First-principles data

trigonal SrCa2Se3 [P-3m1], N replacing Se, Wyckoff position 2d (1/3, 2/3, 0.82), most favorable growth conditions for the defect by r²SCAN+rVV10 with HSE06 band edges -> formation energy with the Fermi level at midgap 1.73 eV
LiNbO2 [R3m], O vacancy, site 3a at 0 0 0.59, in the growth that favours it most by r²SCAN with HSE06 band edges -> formation energy with the Fermi level at midgap 1.07 eV